{"compound": "CaPS₃", "space_group": "No. 148", "method": "PET-OMAD-S+D3(BJ) (machine-learned potential)", "shear modulus (Hill average) [GPa]": 16.49, "Young's modulus (Hill average) [GPa]": 42.35, "elastic constant C11 [GPa]": 81.84, "elastic constant C12 [GPa]": 33.70, "elastic constant C13 [GPa]": 15.04, "elastic constant C33 [GPa]": 35.79}